Be(i) in HfZrO4 in Pc (chemically ordered alloy, most stable configuration on the diffusion path) was studied in r2SCAN (remark: a rival form or path lies close; not checked against measurements), where its V_rel (q = +2, EF = VBM) equals 4.3 Å³ and its charge-state +2 relaxation volume, Fermi level pinned to the conduction band edge equals 8.4 Å³. Au(Mo) in alpha-MoSi2 was studied in PBEsol (remark: not checked against measurements), where its defect relaxation volume equals 6.1 Å³, its rate of change of formation energy with (001) in-plane biaxial tensile strain equals -192 meV/% and its strain derivative of the defect formation energy under uniaxial tension along [100] equals -71 meV/%. Within r2SCAN, a vanadium substitutional on hafnium in monoclinic HfO2 in P2_1/c (most stable geometry for each charge state) (remark: not checked against measurements) is found to have a relaxation volume in charge state 0 of -5.6 Å³. Within r2SCAN, B on Si's site next to a vacancy of O in alpha-quartz SiO2 in P3221 (in its lowest form at each charge) (remark: the pair may not be bound; not checked against measurements) is found to have a V_rel (q = -1, EF = VBM) of -21.1 Å³, a charge-state -1 relaxation volume, Fermi level pinned to the conduction band edge of -36.0 Å³, a dE_f/dε_∥ ((001) biaxial strain, tension positive, charge state -1, EF = E_VBM) of 69 meV/%, a rate of change of the formation energy with uniaxial-stress tensile strain along [100], q = -1, Fermi energy at the valence band edge, lowest value over orientations of 0 meV/% and a maximum strain derivative of the defect formation energy over orientations, uniaxial tension along [100], charge state -1, Fermi level at the VBM of 63 meV/%.